Relaxed structures from a DFT study of a Ga vacancy near the interface of Si3N4 on the polar faces of Al0.25Ga0.75N

They can include metastable forms and reference structures, such as a clean host or a free molecule. Learned potentials proposed many of the starting structures, and made any amorphous part.

A periodic cell (Al20Ga54H21N146Si50, charge +2, net moment 1 μB), relaxed in HSE06:
291
Lattice="11.4786 0 0 -0.4415 11.4701 0 -0.3003 -0.2072 23.7841" pbc="T T T"
H 7.355 10.28 0.039
N 10.198 1.182 0.488
N 0.036 6.615 0.538
N 9.173 4.39 0.684
N 6.996 1.956 0.826
N 3.833 2.697 0.836
N 0.751 3.505 0.841
N 6.09 5.008 0.772
N 4.308 11.06 0.771
N 8.305 7.352 0.934
N 5.25 8.024 0.927
N 2.12 8.882 0.863
N 10.562 9.661 0.851
N 1.634 0.393 0.999
N 3.098 5.785 0.985
N 7.484 10.398 1.032
Ga 8.752 2.471 1.245
Ga 10.14 7.835 1.339
Al 9.261 10.949 1.349
Ga 6.544 0.244 1.424
Ga 3.369 0.874 1.432
Al 0.4 1.662 1.363
Ga 5.687 3.17 1.393
Ga 10.951 4.853 1.393
Ga 7.833 5.55 1.444
Ga 1.783 7.029 1.371
Al 0.832 10.163 1.447
Ga 2.577 4.069 1.458
Al 4.765 6.249 1.454
Ga 3.904 9.311 1.489
Ga 6.992 8.611 1.562
N 0.343 1.724 3.291
N 8.798 2.467 3.274
N 10.96 4.812 3.313
N 10.099 7.804 3.31
N 9.239 10.89 3.284
N 6.534 0.165 3.39
N 3.496 0.924 3.388
N 5.659 3.287 3.36
N 2.571 4.019 3.41
N 7.826 5.51 3.375
N 4.826 6.301 3.38
N 1.724 7.08 3.378
N 3.899 9.293 3.421
N 0.844 10.038 3.368
N 6.955 8.585 3.479
Ga 1.684 0.421 3.897
Ga 6.996 1.98 3.917
Ga 9.201 4.244 3.942
Al 3.038 5.797 3.9
Ga 10.098 1.195 3.972
Ga 3.901 2.724 3.982
Ga 0.799 3.487 3.958
Al 6.083 5.021 3.963
Ga -0.04 6.571 3.99
Ga 8.334 7.301 3.978
Al 5.215 8.049 4.009
Al 2.145 8.816 3.985
Ga 10.54 9.583 3.975
Ga 7.463 10.405 3.992
Ga 4.344 11.112 4.03
N 2.991 5.806 5.843
N 1.686 0.422 5.886
N 6.983 1.922 5.905
N 3.886 2.714 5.934
N 0.77 3.49 5.923
N 9.246 4.24 5.902
N 6.091 5.001 5.852
N -0.034 6.496 5.95
N 8.327 7.304 5.924
N 5.192 8.095 5.897
N 2.176 8.807 5.888
N 10.096 1.141 5.963
N 10.531 9.532 5.993
N 7.448 10.423 5.978
N 4.366 11.097 5.994
Al 6.543 0.185 6.524
Ga 3.444 0.932 6.549
Ga 8.753 2.443 6.508
Ga 5.659 3.221 6.518
Ga 2.561 4.018 6.503
Al 10.976 4.737 6.505
Ga 7.855 5.493 6.467
Ga 4.764 6.281 6.492
Al 1.718 7.057 6.462
Ga 6.974 8.602 6.481
Al 3.898 9.332 6.51
Ga 0.844 10.094 6.493
Ga 0.388 1.693 6.56
Ga 9.245 10.822 6.604
Ga 10.089 7.733 6.652
N 6.516 0.203 8.438
N 10.976 4.737 8.407
N 7.801 5.497 8.408
N 1.68 7.087 8.366
N 6.98 8.591 8.435
N 3.944 9.3 8.414
N 1.098 10.241 8.43
N 3.411 0.996 8.534
N 8.743 2.451 8.462
N 5.62 3.261 8.486
N 2.595 3.993 8.476
N 4.804 6.286 8.46
N 0.402 1.678 8.555
N 9.248 10.837 8.724
Ga -0.127 6.592 8.909
Ga 8.366 7.292 8.907
Ga 9.181 4.279 9.002
Al 6.084 5.009 9.038
Al 5.237 8.042 8.999
Ga 6.958 1.988 9.096
Al 3.89 2.76 9.088
Ga 0.841 3.508 9.133
Ga 2.995 5.796 9.073
Ga 2.183 8.804 9.104
Ga 7.308 10.373 9.117
Ga 4.279 11.118 9.057
Al 1.712 0.482 9.19
Ga 10.095 1.282 9.169
N 9.994 9.87 9.417
N 10.012 9.836 10.672
N 8.347 7.394 10.826
N 9.184 4.346 10.926
N 6.12 5.007 10.935
N -0.034 6.692 10.851
N 5.223 8.058 10.883
N 3.887 2.794 10.994
N 2.944 5.859 11.022
N 4.194 11.052 11.012
N 1.63 0.445 11.115
N 10.032 1.363 11.09
N 7.012 1.994 11.069
N 0.804 3.509 11.136
N 2.204 8.818 11.08
N 7.28 10.434 11.053
Ga 10.954 4.896 11.494
Ga 10.079 7.882 11.486
Ga 6.974 8.581 11.529
Ga 6.364 0.212 11.618
Al 8.743 2.649 11.585
Ga 5.655 3.254 11.642
Ga 7.852 5.644 11.552
Ga 4.769 6.263 11.554
Al 3.99 9.238 11.588
Ga 3.473 1.044 11.71
Al 0.314 1.74 11.7
Al 1.656 7.089 11.652
Ga 2.586 4.086 11.794
Ga 8.887 11.191 11.754
Ga 1.389 10.254 12.025
H 3.561 1.111 13.284
H 0.228 1.5 13.263
N 6.061 0.088 13.45
N 8.925 3.005 13.379
N 10.804 5.267 13.415
N 5.025 6.116 13.445
N 10.014 7.925 13.383
N 6.984 8.309 13.41
N 8.117 5.844 13.453
N 1.392 7.211 13.515
N 4.083 8.695 13.536
N 5.566 3.164 13.739
N 2.952 4.314 13.654
N 8.996 0.043 13.775
H 6.54 3.42 13.94
H -0.004 4.611 13.852
Si 9.163 4.627 13.918
H 4.288 9.624 13.937
N 1.661 9.873 13.865
Si 8.417 7.488 13.965
Si 5.513 7.622 14.035
Si -0.216 6.911 14.079
Si 4.549 4.679 14.226
H 0.452 2.687 14.29
Si 2.429 8.335 14.328
H 9.309 11.018 14.306
Si 5.62 1.409 14.511
Si 6.936 11.238 14.495
Si 8.839 1.789 14.571
N 0.552 3.442 14.975
Si 2.174 3.939 15.123
Si 0.92 10.642 15.145
N 7.277 1.43 15.162
N 1.536 0.84 15.381
N 10.69 10.675 15.516
N 9.215 4.364 15.576
N 10.114 1.874 15.74
N 3.376 2.777 15.699
N 5.709 7.681 15.739
N 8.487 7.922 15.667
N 4.664 0.514 15.787
N -0.394 6.84 15.825
N 6.583 10.212 15.777
N 4.696 4.87 15.949
Si 10.625 3.498 16.008
N 2.828 8.054 15.998
Si -0.097 0.834 16.135
Si 3.029 1.222 16.156
H 9.048 5.136 16.207
N 1.941 5.291 16.238
Si 7.048 8.627 16.281
Si 9.804 7.619 16.735
Si 4.395 7.947 16.748
N 1.289 10.028 16.75
Si 5.27 10.894 16.792
Si 4.532 3.381 16.852
H 6.434 2.113 16.956
Si 0.483 5.788 16.987
Si 3.427 5.426 17.06
Si -0.367 10.221 17.151
N 11.069 4.247 17.449
N 4.245 9.594 17.366
Si 2.518 9.172 17.457
N 5.685 2.397 17.589
H 6.811 6.066 17.681
N -0.148 0.338 17.847
N 2.583 1.391 17.789
N 10.292 8.941 17.781
N 9.399 6.455 17.914
N 4.056 6.729 17.95
N 6.838 0.147 18.032
N 7.087 8.794 17.992
N 3.481 4.035 18.057
H 2.041 0.648 18.2
N 0.597 6.78 18.417
H 8.713 2.175 18.615
Si 7.931 6.01 18.636
Si 7.367 10.387 18.732
Si 2.676 2.756 18.807
Si 10.066 3.913 18.897
Si 5.891 1.305 19.02
N 9.663 2.234 18.965
N 8.36 4.451 19.191
Si 10.565 6.535 19.211
N 2.114 8.857 19.181
Si 10.365 0.705 19.275
N 8.977 10.696 19.345
Si 10.103 9.315 19.488
Si 6.504 8.141 19.561
Si 4.274 6.296 19.676
N 4.98 -0.056 19.808
N 1.307 3.045 19.835
Si 1.597 7.279 19.782
N 10.939 5.003 19.917
N 3.835 2.301 19.966
N 5.42 4.92 20.031
N 2.558 5.878 20.116
N 7.498 6.873 20.086
N 4.897 7.942 20.113
N 6.408 2.503 20.228
N 9.888 7.788 20.159
N 6.644 9.767 20.165
Si 7.107 4.079 20.293
N 2.141 0.332 20.351
N -0.025 9.902 20.427
Si 1.72 10.075 20.422
Si 1.126 4.673 20.471
Si 4.901 3.378 20.619
Si 3.774 0.74 20.653
Si 4.784 9.748 20.651
Si 1.13 1.607 20.908
H -0.382 10.713 20.947
N 10.991 0.941 20.996
Si 8.688 7.379 21.317
H 0.139 8.224 21.346
N 0.687 7.366 21.394
N 3.139 9.895 21.514
Si 7.259 10.093 21.769
N 8.375 0.275 22.023
N 7.346 4.333 22.035
N 0.768 4.827 22.183
N 9.541 6.029 22.211
N 8.195 8.742 22.179
H 7.568 0.83 22.326
N 4.069 0.94 22.332
N 4.506 3.643 22.273
N 5.532 10.149 22.252
Si 9.812 1.248 22.378
N 1.668 2.292 22.401
N 10.107 3.027 22.391
H 5.457 6.14 22.412
Si -0.175 6.236 22.489
Si 8.956 4.401 22.691
Si 5.761 4.748 22.798
Si 4.053 10.825 22.802
Si 3.422 2.408 22.897
Si 0.367 3.344 22.898
H 1.877 8.673 23.626
H 10.214 9.445 23.613
H 7.95 7.307 23.709
H 4.991 7.868 23.692

A periodic cell (Al20Ga54H21N146Si50, charge +1), relaxed in HSE06:
291
Lattice="11.4786 0 0 -0.4415 11.4701 0 -0.3003 -0.2072 23.7841" pbc="T T T"
H 7.36 10.276 0.039
N 10.198 1.179 0.488
N 0.036 6.613 0.538
N 9.173 4.387 0.684
N 6.996 1.952 0.821
N 3.833 2.694 0.836
N 0.752 3.502 0.841
N 6.091 5.004 0.773
N 10.562 9.658 0.85
N 4.307 11.057 0.771
N 8.306 7.35 0.936
N 5.25 8.022 0.928
N 2.12 8.88 0.86
N 1.633 0.39 0.978
N 3.099 5.783 0.972
N 7.485 10.395 1.032
Ga 8.75 2.467 1.255
Ga 10.142 7.835 1.349
Ga 6.544 0.241 1.432
Ga 3.363 0.87 1.439
Al 0.402 1.656 1.368
Ga 5.688 3.164 1.4
Ga 10.951 4.849 1.398
Ga 1.785 7.027 1.378
Al 0.833 10.163 1.449
Al 9.263 10.944 1.359
Ga 2.579 4.07 1.463
Ga 7.834 5.548 1.451
Al 4.763 6.246 1.458
Ga 3.901 9.309 1.496
Ga 6.992 8.608 1.568
N 0.345 1.718 3.289
N 8.799 2.463 3.276
N 10.961 4.808 3.314
N 10.101 7.802 3.311
N 9.24 10.886 3.286
N 6.534 0.162 3.391
N 3.492 0.92 3.387
N 5.659 3.284 3.361
N 2.571 4.019 3.41
N 7.826 5.507 3.377
N 4.825 6.298 3.379
N 1.726 7.078 3.375
N 3.897 9.291 3.421
N 0.845 10.037 3.359
N 6.954 8.582 3.48
Ga 1.683 0.411 3.925
Ga 6.996 1.976 3.929
Ga 9.203 4.24 3.95
Al 3.036 5.796 3.913
Ga 10.101 1.188 3.983
Ga 3.899 2.718 3.99
Ga 0.8 3.48 3.966
Al 6.082 5.019 3.969
Ga -0.037 6.568 3.997
Ga 8.337 7.3 3.987
Al 5.211 8.047 4.016
Al 2.139 8.82 4.003
Ga 10.549 9.582 3.998
Ga 7.465 10.402 4.002
Ga 4.34 11.109 4.04
N 2.992 5.803 5.845
N 1.683 0.42 5.888
N 6.983 1.919 5.91
N 3.886 2.712 5.935
N 0.77 3.487 5.925
N 9.247 4.235 5.905
N 6.092 4.998 5.854
N -0.032 6.491 5.948
N 8.328 7.3 5.927
N 5.191 8.093 5.898
N 2.174 8.804 5.89
N 10.094 1.133 5.968
N 10.533 9.529 5.987
N 7.445 10.42 5.98
N 4.363 11.095 5.996
Al 6.538 0.18 6.53
Ga 8.757 2.436 6.519
Ga 5.657 3.218 6.526
Ga 2.562 4.016 6.511
Al 10.98 4.736 6.512
Ga 7.857 5.491 6.474
Ga 4.763 6.281 6.498
Al 1.72 7.063 6.473
Ga 6.972 8.598 6.487
Al 3.888 9.328 6.528
Ga 3.433 0.926 6.571
Ga 0.392 1.684 6.572
Ga 0.851 10.098 6.613
Ga 9.25 10.806 6.619
Ga 10.098 7.739 6.659
N 6.511 0.204 8.44
N 10.981 4.736 8.412
N 7.807 5.495 8.411
N 1.687 7.087 8.368
N 6.983 8.583 8.438
N 3.959 9.29 8.422
N 3.421 1.018 8.543
N 8.75 2.444 8.47
N 5.627 3.264 8.491
N 2.599 3.998 8.479
N 4.809 6.282 8.463
N 0.985 10.212 8.479
N 0.41 1.674 8.557
N 9.229 10.832 8.734
Ga -0.118 6.603 8.904
Ga 8.383 7.297 8.907
Ga 9.187 4.275 9.003
Al 6.089 5.01 9.039
Al 5.234 8.041 8.999
Ga 4.258 11.112 9.047
Al 1.707 0.393 9.146
Ga 6.961 1.984 9.096
Al 3.891 2.76 9.089
Ga 0.847 3.495 9.129
Ga 2.991 5.809 9.071
Ga 2.119 8.874 9.071
Ga 7.293 10.369 9.113
Ga 10.11 1.261 9.169
N 9.875 9.798 9.431
N 9.971 9.815 10.684
N 8.339 7.381 10.829
N 9.184 4.345 10.929
N 6.12 5.004 10.938
N -0.04 6.696 10.852
N 5.227 8.053 10.888
N 3.889 2.801 10.998
N 2.944 5.861 11.025
N 4.196 11.051 11.011
N 1.643 0.451 11.118
N 10.038 1.37 11.094
N 7.014 1.992 11.073
N 0.806 3.514 11.136
N 2.206 8.818 11.082
N 7.283 10.434 11.055
Ga 10.956 4.901 11.483
Ga 7.852 5.64 11.548
Ga 10.069 7.897 11.475
Ga 6.976 8.58 11.525
Ga 6.363 0.206 11.61
Al 8.747 2.647 11.582
Ga 5.656 3.252 11.636
Ga 4.768 6.262 11.55
Al 1.654 7.099 11.639
Al 3.982 9.234 11.568
Ga 3.471 1.044 11.697
Al 0.327 1.738 11.688
Ga 8.899 11.196 11.745
Ga 2.587 4.089 11.787
Ga 1.39 10.254 12.008
H 3.612 1.13 13.279
H 0.232 1.519 13.258
N 6.061 0.078 13.447
N 8.92 3.003 13.381
N 10.801 5.265 13.412
N 5.025 6.114 13.446
N 10.011 7.922 13.383
N 6.983 8.309 13.412
N 8.113 5.841 13.455
N 1.391 7.209 13.514
N 4.083 8.692 13.535
N 5.565 3.162 13.74
N 2.951 4.312 13.655
N 8.993 0.045 13.777
H -0.005 4.612 13.845
H 6.538 3.416 13.943
Si 9.162 4.625 13.913
H 4.289 9.625 13.924
N 1.66 9.874 13.864
Si 8.417 7.485 13.96
Si 5.511 7.622 14.029
Si -0.218 6.91 14.07
Si 4.548 4.676 14.222
H 0.448 2.69 14.283
Si 2.428 8.337 14.319
H 9.306 11.019 14.305
Si 5.609 1.402 14.496
Si 6.934 11.236 14.492
Si 8.833 1.785 14.568
N 0.55 3.437 14.977
Si 2.172 3.937 15.12
Si 0.919 10.639 15.141
N 7.268 1.428 15.16
N 1.532 0.838 15.383
N 10.688 10.673 15.518
N 9.215 4.365 15.574
N 10.108 1.872 15.742
N 3.371 2.775 15.702
N 5.707 7.679 15.738
N 8.486 7.919 15.668
N 4.66 0.51 15.786
N -0.395 6.839 15.824
N 6.583 10.211 15.777
N 4.695 4.867 15.949
Si 10.622 3.496 16.004
N 2.826 8.054 15.997
Si -0.1 0.834 16.132
Si 3.027 1.219 16.154
H 9.054 5.141 16.201
N 1.94 5.287 16.24
Si 7.046 8.624 16.277
Si 9.803 7.618 16.731
Si 4.392 7.945 16.743
Si 4.53 3.378 16.849
N 1.288 10.03 16.752
Si 5.268 10.892 16.786
H 6.424 2.103 16.946
Si 0.481 5.787 16.983
Si 3.426 5.423 17.057
Si -0.368 10.221 17.15
N 11.066 4.245 17.447
N 4.245 9.592 17.366
Si 2.517 9.169 17.452
N 5.683 2.393 17.586
H 6.81 6.065 17.679
N -0.151 0.338 17.847
N 2.583 1.388 17.79
N 10.292 8.939 17.78
N 9.397 6.455 17.914
N 4.055 6.727 17.948
N 6.838 0.145 18.03
N 7.086 8.792 17.991
N 3.481 4.034 18.058
H 2.038 0.646 18.199
N 0.596 6.777 18.417
H 8.718 2.171 18.597
Si 7.93 6.01 18.634
Si 7.366 10.384 18.729
Si 2.674 2.754 18.805
Si 10.064 3.912 18.894
Si 5.892 1.303 19.016
N 9.66 2.232 18.967
N 8.357 4.45 19.189
Si 10.564 6.534 19.21
N 2.112 8.855 19.179
Si 10.364 0.704 19.276
N 8.976 10.694 19.346
Si 10.102 9.313 19.485
Si 6.503 8.14 19.559
Si 4.272 6.294 19.673
N 4.978 -0.055 19.805
N 1.303 3.043 19.832
Si 1.595 7.277 19.781
N 10.936 5.001 19.915
N 3.83 2.302 19.969
N 5.418 4.919 20.029
N 2.557 5.876 20.115
N 7.496 6.872 20.084
N 4.896 7.941 20.111
N 6.405 2.502 20.224
N 9.887 7.786 20.158
N 6.642 9.766 20.163
Si 7.106 4.077 20.293
N 2.139 0.33 20.351
N -0.026 9.9 20.426
Si 1.719 10.073 20.42
Si 1.122 4.671 20.47
Si 4.899 3.378 20.619
Si 4.783 9.749 20.649
Si 3.772 0.739 20.653
Si 1.128 1.606 20.908
H -0.383 10.711 20.945
N 10.99 0.939 20.996
Si 8.687 7.376 21.316
H 0.138 8.221 21.346
N 0.685 7.364 21.393
N 3.139 9.894 21.511
Si 7.257 10.093 21.768
N 8.373 0.274 22.023
N 7.346 4.33 22.034
N 0.765 4.825 22.181
N 9.54 6.027 22.209
N 8.192 8.741 22.174
N 5.529 10.149 22.249
H 7.57 0.822 22.346
N 4.068 0.938 22.331
N 4.507 3.64 22.273
Si 9.811 1.245 22.385
N 1.669 2.293 22.398
N 10.108 3.025 22.39
H 5.459 6.134 22.411
Si -0.175 6.234 22.494
Si 8.955 4.398 22.694
Si 5.762 4.743 22.803
Si 4.051 10.824 22.804
Si 3.422 2.406 22.9
Si 0.368 3.342 22.9
H 1.878 8.669 23.623
H 10.211 9.442 23.612
H 7.951 7.302 23.71
H 4.991 7.866 23.693

A periodic cell (Al20Ga54H21N146Si50, charge +1), relaxed in HSE06:
291
Lattice="11.4786 0 0 -0.4415 11.4701 0 -0.3003 -0.2072 23.7841" pbc="T T T"
H 7.36 10.279 0.041
N 10.198 1.182 0.491
N 0.036 6.616 0.54
N 9.172 4.39 0.686
N 6.996 1.955 0.823
N 3.833 2.697 0.839
N 0.752 3.505 0.843
N 6.09 5.007 0.776
N 4.307 11.061 0.773
N 8.306 7.353 0.938
N 5.249 8.025 0.93
N 2.12 8.883 0.862
N 10.561 9.661 0.852
N 1.633 0.393 0.981
N 3.099 5.786 0.974
N 7.485 10.398 1.034
Ga 8.75 2.47 1.257
Ga 6.543 0.244 1.434
Ga 3.362 0.873 1.442
Al 0.402 1.659 1.37
Ga 5.688 3.167 1.403
Ga 10.951 4.852 1.4
Ga 1.785 7.031 1.381
Ga 10.141 7.838 1.351
Al 9.262 10.947 1.361
Ga 2.578 4.073 1.465
Ga 7.834 5.551 1.454
Al 4.763 6.249 1.461
Ga 3.9 9.312 1.498
Al 0.832 10.166 1.451
Ga 6.991 8.611 1.57
N 0.344 1.721 3.292
N 8.798 2.466 3.279
N 10.96 4.811 3.316
N 10.101 7.805 3.314
N 9.24 10.889 3.288
N 6.533 0.165 3.394
N 3.492 0.923 3.389
N 5.659 3.287 3.364
N 2.571 4.022 3.412
N 7.826 5.51 3.379
N 4.824 6.301 3.382
N 1.725 7.081 3.378
N 3.897 9.294 3.424
N 0.845 10.04 3.361
N 6.954 8.585 3.483
Ga 1.683 0.414 3.928
Ga 6.995 1.979 3.931
Al 3.036 5.799 3.916
Ga 10.1 1.191 3.985
Ga 3.899 2.721 3.993
Ga 0.8 3.483 3.968
Ga 9.202 4.243 3.952
Al 6.082 5.022 3.972
Ga -0.038 6.571 3.999
Ga 8.337 7.303 3.989
Al 5.211 8.051 4.018
Al 2.138 8.823 4.005
Ga 10.549 9.585 4
Ga 7.464 10.405 4.004
Ga 4.34 11.112 4.043
N 2.992 5.806 5.848
N 1.683 0.423 5.891
N 6.983 1.922 5.912
N 3.886 2.715 5.938
N 0.77 3.49 5.927
N 9.247 4.238 5.908
N 6.092 5.001 5.857
N 8.328 7.303 5.929
N 5.191 8.096 5.9
N 2.174 8.807 5.893
N 10.094 1.136 5.97
N -0.032 6.494 5.95
N 10.533 9.532 5.99
N 7.445 10.423 5.982
N 4.363 11.098 5.999
Al 6.538 0.183 6.533
Ga 8.756 2.439 6.521
Ga 5.657 3.222 6.528
Ga 2.562 4.019 6.514
Al 10.98 4.739 6.515
Ga 7.857 5.495 6.477
Ga 4.763 6.284 6.501
Al 1.72 7.066 6.475
Ga 6.972 8.601 6.489
Al 3.887 9.331 6.531
Ga 3.433 0.929 6.573
Ga 0.391 1.687 6.574
Ga 0.851 10.101 6.615
Ga 9.25 10.809 6.621
Ga 10.097 7.742 6.662
N 6.51 0.207 8.442
N 10.981 4.739 8.414
N 7.807 5.498 8.414
N 1.686 7.09 8.371
N 6.983 8.586 8.441
N 3.958 9.293 8.425
N 3.421 1.021 8.545
N 8.749 2.447 8.472
N 5.626 3.267 8.493
N 2.599 4.002 8.482
N 4.808 6.285 8.466
N 0.985 10.215 8.481
N 0.41 1.677 8.56
N 9.229 10.835 8.737
Ga -0.119 6.606 8.906
Ga 8.383 7.3 8.909
Ga 9.187 4.278 9.005
Al 6.089 5.013 9.041
Al 5.233 8.044 9.002
Ga 4.258 11.115 9.049
Al 1.707 0.396 9.149
Ga 6.96 1.987 9.098
Al 3.891 2.763 9.092
Ga 0.847 3.498 9.131
Ga 2.99 5.813 9.074
Ga 2.119 8.877 9.074
Ga 7.292 10.372 9.116
Ga 10.109 1.264 9.172
N 9.876 9.802 9.434
N 9.971 9.818 10.687
N 8.338 7.384 10.832
N 9.184 4.348 10.932
N 6.12 5.008 10.941
N -0.041 6.7 10.855
N 5.227 8.056 10.89
N 3.889 2.804 11
N 2.944 5.864 11.028
N 4.195 11.054 11.013
N 1.643 0.454 11.121
N 10.037 1.373 11.097
N 7.014 1.995 11.075
N 0.806 3.517 11.138
N 2.205 8.821 11.085
N 7.283 10.437 11.057
Ga 10.956 4.904 11.486
Ga 10.069 7.9 11.477
Ga 6.976 8.583 11.527
Ga 6.362 0.21 11.613
Al 8.747 2.65 11.585
Ga 5.656 3.255 11.638
Ga 7.851 5.643 11.55
Ga 4.768 6.265 11.553
Al 1.654 7.102 11.641
Al 3.982 9.238 11.571
Ga 3.471 1.047 11.699
Al 0.327 1.742 11.69
Ga 8.899 11.2 11.748
Ga 2.586 4.092 11.79
Ga 1.39 10.257 12.011
H 3.614 1.134 13.282
H 0.231 1.522 13.26
N 6.061 0.082 13.449
N 8.92 3.006 13.384
N 10.801 5.268 13.415
N 5.024 6.117 13.448
N 10.01 7.925 13.385
N 6.983 8.312 13.414
N 8.113 5.844 13.458
N 1.39 7.212 13.516
N 4.082 8.695 13.537
N 5.564 3.165 13.743
N 2.951 4.315 13.658
N 8.993 0.048 13.78
H -0.005 4.615 13.848
H 6.537 3.419 13.945
Si 9.161 4.629 13.915
H 4.289 9.629 13.926
N 1.659 9.877 13.867
Si 8.416 7.488 13.963
Si 5.511 7.625 14.032
Si -0.219 6.914 14.073
Si 4.548 4.679 14.225
H 0.448 2.693 14.286
Si 2.427 8.34 14.321
H 9.305 11.023 14.307
Si 5.609 1.406 14.498
Si 6.934 11.239 14.494
Si 8.832 1.789 14.571
N 0.55 3.441 14.98
Si 2.172 3.94 15.122
Si 0.919 10.642 15.144
N 7.268 1.431 15.162
N 1.532 0.841 15.386
N 10.688 10.676 15.52
N 9.215 4.369 15.577
N 10.107 1.875 15.745
N 3.371 2.778 15.705
N 5.707 7.682 15.74
N 8.485 7.922 15.67
N 4.659 0.513 15.789
N -0.395 6.842 15.826
N 6.583 10.214 15.78
Si 10.622 3.499 16.007
N 4.695 4.87 15.952
N 2.826 8.057 15.999
Si -0.101 0.837 16.134
Si 3.026 1.222 16.157
H 9.054 5.145 16.204
N 1.939 5.291 16.243
Si 7.046 8.628 16.279
Si 9.803 7.621 16.734
Si 4.392 7.948 16.746
N 1.288 10.033 16.754
Si 5.267 10.895 16.789
H 6.424 2.106 16.948
Si 4.529 3.381 16.852
Si 0.48 5.791 16.986
Si 3.426 5.427 17.06
Si -0.368 10.225 17.152
N 4.245 9.595 17.369
N 11.065 4.249 17.45
Si 2.516 9.172 17.455
N 5.683 2.397 17.588
H 6.809 6.069 17.681
N -0.151 0.341 17.849
N 2.583 1.391 17.792
N 10.291 8.943 17.783
N 9.397 6.458 17.917
N 6.838 0.148 18.033
N 4.054 6.73 17.951
N 7.086 8.795 17.993
N 3.481 4.037 18.061
H 2.039 0.649 18.203
N 0.596 6.781 18.419
H 8.718 2.174 18.598
Si 7.93 6.013 18.636
Si 7.365 10.387 18.732
Si 2.674 2.758 18.808
Si 10.064 3.915 18.896
Si 5.892 1.307 19.018
N 9.659 2.235 18.969
N 8.357 4.453 19.192
Si 10.564 6.537 19.212
N 2.112 8.858 19.182
Si 10.364 0.707 19.278
N 8.975 10.697 19.348
Si 10.101 9.317 19.488
Si 6.503 8.144 19.562
Si 4.272 6.297 19.675
N 4.978 -0.052 19.808
N 1.303 3.047 19.834
Si 1.595 7.28 19.784
N 10.936 5.004 19.918
N 3.83 2.305 19.971
N 5.418 4.922 20.032
N 2.556 5.879 20.118
N 7.496 6.875 20.087
N 4.896 7.944 20.114
N 6.405 2.505 20.227
N 9.887 7.79 20.161
N 6.642 9.769 20.165
Si 7.106 4.081 20.295
N 2.139 0.333 20.353
N -0.027 9.903 20.429
Si 1.719 10.076 20.423
Si 1.122 4.674 20.473
Si 4.899 3.381 20.621
Si 3.772 0.742 20.656
Si 4.782 9.752 20.651
Si 1.128 1.609 20.91
H -0.383 10.715 20.948
N 10.989 0.943 20.998
Si 8.687 7.379 21.319
H 0.137 8.225 21.349
N 0.685 7.367 21.395
N 3.139 9.898 21.514
Si 7.256 10.096 21.771
N 8.373 0.277 22.026
N 7.346 4.333 22.037
N 0.765 4.828 22.184
N 9.539 6.03 22.212
N 8.191 8.743 22.176
H 7.57 0.825 22.348
N 4.068 0.941 22.333
N 4.507 3.644 22.276
N 5.529 10.153 22.251
Si 9.811 1.248 22.388
N 1.669 2.296 22.4
N 10.107 3.028 22.393
H 5.459 6.138 22.414
Si -0.176 6.238 22.496
Si 8.955 4.401 22.696
Si 5.762 4.746 22.806
Si 4.051 10.827 22.807
Si 3.422 2.409 22.902
Si 0.367 3.345 22.903
H 1.878 8.672 23.625
H 10.211 9.445 23.614
H 7.951 7.305 23.713
H 4.99 7.869 23.696
